Simulation summary

Calculations on a neutral C vacancy (site 2 of 6) in GeSi3C3Sn in P3m1 (48-atom cell, from the pure elements) with r2SCAN+SOC yield a defect formation enthalpy ΔH_f of 2.78 eV.

Calculations on Sc3GeN2 in P63/mmc with rVV10 yield a D(E) averaged from about 0.4 eV below to about 0.4 eV above E_F of 0.233 states/eV per atom.